Simulation summary

loss of Br⁻ from gaseous SiHBr⁻ to give SiH by ωB97M-V//ωB97X-D3(BJ) (remark: not checked against measurements) → dissociation energy at 0 K 1.71 eV
β-Si3N4(0001) surface with 6.0 NH2 and 6.0 NH groups per nm², etch step (*N)2SiF2 + H2O(g) → (*N)SiF2(OH) + *NH (H2O breaking the Si-N back bond; once the site has reacted with 1 HF; the site also has a dative bond to *NH2), 1.50 nm² surface cell by rev-vdW-DF2//r²SCAN+rVV10 (remark: not checked against measurements) → adsorption energy before reaction (negative if bound) -0.54 eV, reaction energy (from the separated reactants to the product) -0.58 eV
HF-adsorbed fluorinated m-ZrO2(-111) (rearranged, with surface F, 4.5 HF/nm²), 1.33 nm² surface cell by r²SCAN+rVV10 (remark: a rebuilt layer, which a real surface needn't reach; from a provisional projection) → mean F-Zr ICOHP (added F bonded to 1 Zr) -7.00 eV, mean F-Zr bond order ICOBI (added F bonded to 1 Zr) 0.91
pristine (010) facet of Pnma NiSi (smallest lattice constant b), surface Ni atom (bonded to 6 Si, and to Co of the adsorbate; 1.4 Å below the adsorbate-free surface's top heavy atom) beside intact adsorbed CoCp(CO)2, adsorbed at an areal density of 0.89/nm² by RPBE ΔSCF on r²SCAN+rVV10 geometries (remark: its lab check passed, but had no case like this; the thin slab distorts; the surface is metastable, as it has a lower form; partly dissociated, with a bond stretched by over 18%; a bond of the surface opens) → core-level Ni 2p3/2 binding-energy shift (relative to the substrate's own line) -0.27 eV
gas-phase reaction AlH2(NH2) → AlH(NH2) + H by a collision-limit estimate on PBE0-D3(BJ) (remark: not checked against measurements) → log10 of an upper bound on the high-pressure rate constant in s⁻¹ (200 °C) -20.4, log10 of an upper bound on the high-pressure rate constant in s⁻¹ (300 °C) -13.9, log10 of an upper bound on the high-pressure rate constant in s⁻¹ (400 °C) -9.3
gas-phase reaction Zn(vinyl)2 → ZnH(vinyl) + C2H2 by r²SCAN-D4//PBE0-D3(BJ) (remark: not checked against measurements) → reaction enthalpy at 298 K 172.3 kJ/mol
amorphous In-Ga-Zn oxide (In:Ga:Zn = 5:1:6), O atom (neighbours Ga at 1.85 Å (which has 4 O), Zn at 1.94 Å (4 O), Zn at 1.99 Å (5 O)), defect-free, quenched sample 2, 1 eV broadening, energy scale calibrated to ZnO's measured peak by LAK with a full core hole on r²SCAN geometries (remark: not checked against measurements; a learned potential made the glass) → peak cross-section of the O K-edge absorption (1st of 2 peaks) 1.40 Mb, peak cross-section of the O K-edge absorption (2nd of 2 peaks) 0.70 Mb
a C vacancy near the interface of SiO2 on the polar faces of 4H-SiC, 5.8 Å into the 4H-SiC from interface 2, the C face, (000-1), of 4H-SiC against SiO2, at a site bonded to 4 Si by r2SCAN meta-GGA (remark: one site in one model; the same calculation in HSE06 missed its lab check) → transition level above valence band of 4H-SiC (+2/+1) 1.16 eV, transition level above valence band of 4H-SiC (+1/0) 1.42 eV, transition level above valence band of 4H-SiC (0/-2) 2.24 eV
aqueous conversion of [Mn(NH3)(H2O)6]²⁺ (pentagonal bipyramidal, sextet) to [Mn(NH3)(H2O)5]²⁺ (octahedral, sextet), reaction balanced with liquid water by ωB97M-V/SMD//B3LYP-D4 with no outer waters (remark: not checked against measurements) → standard Gibbs energy change at 25 °C -21.6 kJ/mol
a single Pd adatom on W(211) by transition-state theory on r²SCAN+rVV10 with PBEsol's prefactor (remark: this method missed its lab check on barriers; the program warned about an electronic state; the slab's magnetism may be an artefact) → rate per path of hopping in the easiest direction (25 °C) 2.8e+06 s⁻¹, rate per path of hopping in the easiest direction (100 °C) 3.9e+07 s⁻¹, rate per path of hopping in the easiest direction (250 °C) 7.9e+08 s⁻¹, rate per path of hopping in the easiest direction (400 °C) 4.2e+09 s⁻¹
w-Al0.75Sc0.25N:In with In at 12.5% of cation sites, stress-free, Al30Sc12In6N48 SQS supercell, one configuration by r²SCAN+rVV10 → effective coordination number of Al 4.0, mean bond length of Al 1.907 Å, effective coordination number of In 4.0, mean bond length of In 2.128 Å, effective coordination number of Sc 4.0, mean bond length of Sc 2.082 Å
polar dissociation of an isolated Nb(O)H molecule to NbH⁺ and O⁻ by electron impact by ωB97M-V//ωB97X-D3(BJ) (remark: not checked against measurements; unsure, as CCSD(T) disagrees) → thermochemical threshold energy at 0 K 12.94 eV
Σ39 (752)[-111] symmetric tilt grain boundary in CsCl-type NiAl by PBEsol + Landauer transport (remark: the same calculation in r2SCAN missed its lab check on pure metals' clean boundaries) → specific resistance 0.774 fΩ m², mean electron reflection probability 44.8 %, Landauer conductance per area 0.5787 ×10¹⁵ S/m²
amorphous In-Ga-Zn-O (In:Ga:Zn = 2:2:1), In atom (neighbours O at 2.10, 2.14, 2.15, 2.20, 2.20 and 2.62 Å; nearest metal Zn at 3.20 Å; 4.19 Å from the defect) at interstitial H (charge 0; as H on metal; nearest metals In at 2.3 Å, Ga at 2.3 Å, In at 2.4 Å, Ga at 2.4 Å and Ga at 2.9 Å) by HSE06 on r²SCAN geometries (remark: a learned potential made the glass; this form is never the stable one in HSE06) → net s spin on the atom (in its PAW sphere) 0.002 electrons, net p spin on the atom (in its PAW sphere) 0.004 electrons, net d spin on the atom (in its PAW sphere) 0.002 electrons
SnO2 (P42/mnm) heavily doped with P to 1.7×10²¹ cm⁻³ (6.25% substitution of Sn), neutral dopants in a periodic supercell, undoped r2SCAN lattice parameters, without SOC by LAK on r²SCAN geometries (remark: the same calculation in HSE06 missed its lab check) → optical effective mass of the electrons 0.453 m_e, unscreened plasma energy 2.29 eV
amorphous SiO2 with 4.1 OH per nm², reaction O-H* + MoO2Cl2 → O-MoO2Cl* + HCl at a full inhibitor layer of butylphosphonic acid (bound by BuPO3H2 + OH* → PC4H10O3* + H2O; 3.4 per nm²), 1.45 nm² cell by ωB97M-V//r²SCAN+rVV10 (remark: not checked against measurements; one patch of a glass that a learned potential made; the separated products may be too high; the slab has a lower form) → reaction energy (from the separated reactants to the separated products) 0.79 eV
Ta vacancy at the Si-terminated Ta2Si(211) surface (CuAl2 structure), ideal, unreconstructed surface by GGA-PBEsol (remark: the same calculation in r2SCAN missed its lab check on pure metals' adatoms; another, rearranged cut of this plane is lower; this ideal face wouldn't be stable in equilibrium) → migration barrier (along [-111]) 1.66 eV, activation energy of diffusion, formation plus migration (along [-111], stoichiometric crystal at 300 °C) 1.89 eV, migration barrier (across [-111]) 3.17 eV, activation energy of diffusion, formation plus migration (across [-111], stoichiometric crystal at 300 °C) 3.41 eV
the reaction HCl* → Cl* + H* on Ru(0001) precovered with 7.9 Cl per nm², 1.02 nm² cell by optB88-vdW//rev-vdW-DF2 (remark: the same calculation in rev-vdW-DF2 missed its lab check on clean surfaces' barriers; it binds differently on the clean surface; the clean surface's value is doubtful) → energy of the transition state less that on the clean surface, both relative to the gas 0.52 eV
the aqueous oxidation of the Si-Si bond of Si(OH)F2-SiH3 (a cluster model of silicon) by peracetic acid, 3 further explicit waters, etchant at 1 mol/L, multistep oxidation by LC-ωPBE-D3(BJ)/SMD//B3LYP-D4 (remark: this method missed its lab check) → Gibbs energy barrier at 25 °C (largest rise from the reactants or any minimum reached first) 72.6 kJ/mol, log10 of the Eyring rate per bond in s⁻¹ (25 °C, 1 mol/L of etchant) 0.1
h-boron nitride, Gd replacing B by r²SCAN+rVV10 with HSE06 band edges (remark: may be too deep; the host's gap may be too narrow; 4f levels left out) → transition level above valence band (0/-1) 5.07 eV, transition level below conduction band (0/-1) 0.44 eV
gas-phase formation of InClF2 and HF from InF3 and HCl by protonolysis by ωB97X-D3(BJ) → In-F distance (reacting bond in the first reactant) 1.92 Å, In-F Mayer bond order (reacting bond in the first reactant) 0.91, Hirshfeld charge on the In in the first reactant 0.99 e, H-Cl distance (reacting bond in the second reactant) 1.28 Å, H-Cl Mayer bond order (reacting bond in the second reactant) 0.99
the reaction Ir(MeCp)(cod)* → Ir(cod)* + (MeCp)* on Ir(111), cod: 1,5-cyclooctadiene by harmonic transition-state theory on RPBE//rev-vdW-DF2 (remark: the saddle is mainly another motion than the bond's breaking) → log10 of the backward rate constant in s⁻¹ (300 °C, per site at unit coverages) -13.6, log10 of the reaction probability per collision from the gas (300 °C) -19.0
monoclinic (P21/c) HfO2 with Al on 12.5% of the cation sites and compensating vacancies on 3.12% of the O sites, with the dopants filling adjacent cation planes in turn, normal to the polar phase's a axis, stress-free, Hf28Al4O62 cell by HSE06 hybrid DFT (remark: not checked against measurements) → calculated band gap (counting any defect levels) 5.66 eV
diamond cubic elemental silicon (Fd-3m), substitutional Zn atom paired with a substitutional Ge atom, charge -1, spin 1/2, about Cs symmetry, nucleus: Zn with 3 Si at 2.35 Å and 1 Ge at 2.55 Å, part of the defect, 2.55 Å from the atom with the most spin by r²SCAN on HSE06 geometries (remark: sensitive to the k-mesh) → quadrupole coupling eQVzz/h of ⁶⁷Zn 36.7 MHz, net spin on the atom (in its Voronoi cell) 0.111 electrons
isolated slab with 6 metal-atom layers built from bulk P42/nmc Hf0.5Zr0.5O2 in the (001) orientation, Miller indices referred to a 3.6 × 3.6 × 5.2 Å cell, alternating Hf and Zr planes, 1 O each replaced by 2 Cl per surface per 26 Å² cell by r²SCAN+rVV10 (remark: not checked against measurements; the film left that phase as it relaxed, and what it became depends on the search) → excess stress per face along the cell's 5.06 Å edge (positive if tensile) -11.88 N/m, excess stress per face perpendicular to the cell's 5.06 Å edge (positive if tensile) -4.76 N/m, magnitude of the shear excess stress per face along the cell's 5.06 Å edge 1.55 N/m
Zn + Ba system (two neutral atoms in free space), head-on impact, CM-frame energies, lowest electronic state obtained by scalar-relativistic MP2 (remark: not checked against measurements) → distance of closest approach (at 1 eV) 2.749 Å, distance of closest approach (at 3 eV) 2.251 Å, distance of closest approach (at 10 eV) 1.781 Å, distance of closest approach (at 30 eV) 1.449 Å, distance of closest approach (at 100 eV) 1.133 Å, distance of closest approach (at 300 eV) 0.889 Å
LaPd2Ge2 (I4/mmm), DFT-r2SCAN optimised crystal structure by LAK + Boltzmann transport with a constant mean free path (remark: not checked against measurements) → transverse orbital magnetoresistance Δρ/ρ (averaged over three axes, with field times mean free path at 100 T nm) 0.69 %, transverse orbital magnetoresistance Δρ/ρ (averaged over three axes, with field times mean free path at 1000 T nm) 19 %, longitudinal orbital magnetoresistance Δρ/ρ (averaged over three axes, with field times mean free path at 100 T nm) 0.21 %, longitudinal orbital magnetoresistance Δρ/ρ (averaged over three axes, with field times mean free path at 1000 T nm) 8.0 %
Ne + Pd system (two neutral atoms in free space), most stable electronic state found, plus sign indicates excess positive charge on the Pd side by scalar-relativistic r²SCAN → dipole moment (0.5 Å apart) 1.16 D, dipole moment (0.6 Å apart) -0.25 D, dipole moment (0.7 Å apart) -1.89 D, dipole moment (0.8 Å apart) -2.91 D, dipole moment (0.9 Å apart) -3.50 D, dipole moment (1 Å apart) -3.48 D
Ca-doped polar orthorhombic ZrO2 (Pca2₁) with Ca on 3.12% of cation sites and charge-compensating vacancies on 1.56% of O sites, (111) film with εxx = εyy = +3% in the film plane, one quasirandom Zr31CaO63 supercell, monodomain, index 1 for the long axis, index 3 for the polarization direction relative to fluorite by DFT-LDA (remark: not checked against measurements) → piezoelectric constant e33 -1.22 C/m², piezoelectric constant e31 -1.31 C/m², piezoelectric constant e32 -1.94 C/m², piezoelectric constant e15 -0.13 C/m², piezoelectric constant e24 1.15 C/m²
Ge(110), with one H on each top Ge atom, etch step (*Ge)(*GeH)2GeF + HF(g) + H2O(g) → (*Ge)(*GeH)GeF2 + *GeH2 + H2O(g) (HF breaking the Ge-Ge chain bond, with H2O as the proton's relay), 1.36 nm² cell by r²SCAN+rVV10 → lower bound on the transition state's imaginary frequency 731 cm-1
the gas-phase reaction HfCl4(NH3) → HfCl4 + NH3 by ωB97M(2)//PBE0-D3(BJ) (remark: not checked against measurements) → bond dissociation enthalpy at 298 K 96.5 kJ/mol
gaseous WF5(SH)⁺, doublet, cation of: pentafluoro(sulfanyl)tungsten by ωB97X-D3(BJ) → shortest W-F distance (center to ligand) 1.791 Å, longest W-F distance (center to ligand) 1.815 Å, W-S distance 2.629 Å, smallest F-W-F angle 89 degrees, largest F-W-F angle 164 degrees, smallest F-W-S angle 80 degrees